[HSE06 hybrid DFT] Rb2TlSbO4 (Imm2): calculated band gap = 4.0 eV
[LAK] ZnPtHfMg (#216), P = 15 GPa: DOS within ~0.2 eV of EF = 0.361 states/eV per atom, ⟨vF⟩ = 4.357 10⁵ m/s
[r2SCAN meta-GGA] CuAu2SiTe4 (#82): mass per unit volume = 7.348 g cm⁻³, average nearest-neighbor distance = 2.594 angstrom, unit cell dimension a = 6.123 angstrom, unit-cell parameter c = 12.01 angstrom, mean Cu-site bond distance (CN = 4) = 2.551 angstrom
[HSE06 hybrid DFT] AuNiTi2 (#99): DOS within ~0.2 eV of EF = 0.480 states/eV per atom, ⟨vF⟩ = 4.252 10⁵ m/s